{"compound": "Pd₂PtAu₂", "space_group": "C2/m", "method": "r²SCAN", "average net Bader charge per Pd atom [e]": 0.11, "average net Bader charge per Pt atom [e]": -0.13, "average net Bader charge per Au atom [e]": -0.05}
{"compound": "TlAgHgCl₅", "space_group": "C2/c", "method": "r2SCAN+rVV10", "absolute local spin moment on Ag including SOC [μB]": 0.21}
{"compound": "Mg₂ScNpN₄", "space_group": "P2/m", "method": "r²SCAN", "site-resolved magnetic moment (Np) [μB]": 1.83}
{"compound": "Na3UI2Br6", "space_group": "C2/m", "method": "r2SCAN+U shifted to the HSE06 gap", "calculated onset–gap separation (E_onset − E_gap) [eV]": 0.04, "photon energy at which the direct absorption coefficient reaches 10 μm⁻¹ [eV]": 1.62, "coefficient of direct absorption for 589 nm light [per μm]": 4.4, "maximum theoretical PV efficiency for a 0.5-micrometer-thick absorber (direct absorption only) [%]": 28.8}
{"compound": "MgFeP", "space_group": "P4/nmm", "method": "r²SCAN", "bulk modulus B_0 [GPa]": 105}
{"compound": "C₁₀H₁₄Cd₂Cl₄CuN₄O₈", "space_group": "P-1", "method": "r2SCAN+rVV10", "bulk modulus divided by modulus of rigidity": 2.66, "speed of longitudinal sound waves [km s⁻¹]": 3.65, "shear wave velocity [km s⁻¹]": 1.83, "average sound speed v_avg [km s⁻¹]": 2.05, "Debye temperature (Θ_D) [K]": 267, "minimum lattice thermal conductivity κ_min [W m⁻¹ K⁻¹]": 0.78}
{"compound": "KCaMnBr₅", "space_group": "C2/c", "method": "r2SCAN+U+rVV10", "magnitude of C_Q(Ca) [MHz]": 2.28, "highest NQR transition frequency for Ca [MHz]": 0.487, "manganese electric field gradient (V_zz) [×10²¹ V/m²]": -1.47, "electric field gradient asymmetry η at the manganese nucleus": 0.93, "magnitude of C_Q(Mn) [MHz]": 11.7, "highest NQR transition frequency for Mn [MHz]": 3.13}
{"compound": "RhPTe", "space_group": "P2₁/c", "method": "r2SCAN shifted to the HSE06 gap", "calculated onset–gap separation (E_onset − E_gap) [eV]": 0.55, "photon energy at which the direct absorption coefficient reaches 10 μm⁻¹ [eV]": 1.52, "coefficient of direct absorption for 589 nm light [per μm]": 37, "maximum theoretical PV efficiency for a 0.5-micrometer-thick absorber (direct absorption only) [%]": 10.4}
{"compound": "Ti₃CTe", "space_group": "Cmcm", "method": "r²SCAN", "spectral reflectance R(λ) at 450 nm [%]": 43, "spectral reflectance R(λ) at 550 nm [%]": 46, "spectral reflectance R(λ) at 633 nm [%]": 51, "spectral reflectance R(λ) at 650 nm [%]": 52}
{"compound": "KPb₂NpBr₈", "space_group": "P2/m", "method": "HSE06", "calculated min. direct gap [eV]": 3.14}
{"compound": "Ti₃Co₂", "space_group": "P4/mmm", "method": "r²SCAN", "Ti 3d projected DOS at the Fermi level (states/eV per Ti atom)": 0.83, "Co 3d projected DOS at the Fermi level (states/eV per Co atom)": 0.23}
{"compound": "RbAgBiBr6", "space_group": "C2", "method": "r2SCAN+rVV10", "effective hole mass parallel to b [m_0]": 4.1, "hole mass m_h at 4 degrees from [101] [m_0]": 6.9, "hole effective mass along [10−1] [m_0]": 16}
{"compound": "AgCu₃Co₄O₁₂", "space_group": "Im-3", "method": "r2SCAN+U", "CIELAB lightness L*": 67, "color coordinate a*": -5, "b*": -4, "CIE 1976 a,b chroma": 6}
{"compound": "Cd(H2PO4)2·2H2O", "space_group": "P21/c", "method": "r2SCAN+rVV10", "in-plane m_e* [m_0]": 0.51, "density of states effective mass for electrons [m_0]": 0.53, "effective density of states in the conduction band at 300 K [cm^-3]": 9.6e+18, "energy difference between the first and second conduction bands [eV]": 1.35, "hole effective mass m_h* [m_0]": 7.4, "intralayer hole effective mass [m_0]": 5.2}
{"compound": "Pd₆Cu₂Ga", "space_group": "Fmmm", "method": "r²SCAN", "E_f [eV atom⁻¹]": -0.30}
{"compound": "RaMg₂OsH₈", "space_group": "P4₂/mmc", "method": "r2SCAN shifted to the HSE06 gap", "photon energy at which the direct absorption coefficient reaches 1 μm⁻¹ [eV]": 4.23, "calculated onset–gap separation (E_onset − E_gap) [eV]": 0.91, "photon energy at which the direct absorption coefficient reaches 10 μm⁻¹ [eV]": 5.07, "coefficient of direct absorption for 589 nm light [per μm]": 0.00, "maximum theoretical PV efficiency for a 0.5-micrometer-thick absorber (direct absorption only) [%]": 0.4}
{"compound": "C₁₆H₂₆FeSe₂Si₂", "space_group": "P-1", "method": "r2SCAN+rVV10", "shortest C–H distance [Å]": 1.08, "distance between nearest carbon atoms [Å]": 1.43, "shortest Si–C distance [Å]": 1.86, "shortest C–Se distance [Å]": 1.91, "shortest Fe–C distance [Å]": 2.02}
{"compound": "VRu2Be", "space_group": "P4/mmm", "method": "r²SCAN", "interband part of Im ε(ω) at a photon energy of 3 eV": 37, "interband part of Im ε(ω) at a photon energy of 5 eV": 11}
{"compound": "SrPtIn2", "space_group": "Cmcm", "method": "r²SCAN", "CIELAB lightness L*": 76, "color coordinate a*": 3, "b*": -4, "CIE 1976 a,b chroma": 5}
{"compound": "Pd₃Ag₅Au₂", "space_group": "P-1", "method": "r²SCAN", "number of 4d electrons per palladium atom in filled states": 9.5, "occupied Pd 4d band center relative to the Fermi level [eV]": -2.10, "number of 4d electrons per silver atom in filled states": 9.9, "occupied Ag 4d band center relative to the Fermi level [eV]": -4.51, "number of 5d electrons per gold atom in filled states": 9.8, "occupied Au 5d band center relative to the Fermi level [eV]": -4.22}
{"compound": "C₁₂H₉BBr₆MoN₄O₂", "space_group": "P-1", "method": "r2SCAN+rVV10", "average net Bader charge per Mo atom [e]": 1.55, "average net Bader charge per B atom [e]": 2.07, "average net Bader charge per C atom [e]": 0.27, "average net Bader charge per O atom [e]": -1.23, "average net Bader charge per N atom [e]": -0.92, "average net Bader charge per H atom [e]": -0.10}
{"compound": "TaC₂H₆SeCl₅", "space_group": "Cmc2₁", "method": "HSE06", "calculated min. direct gap [eV]": 3.23, "calculated E_g^SOC [eV]": 3.14, "calculated minimum direct band gap with spin-orbit coupling [eV]": 3.14}
{"compound": "ScMg₂Cu", "space_group": "Cmcm", "method": "r²SCAN", "density of states at the Fermi level [per eV per atom]": 0.66}
{"compound": "KNa₂FeH₆", "space_group": "P-1", "method": "HSE06", "calculated min. direct gap [eV]": 3.49}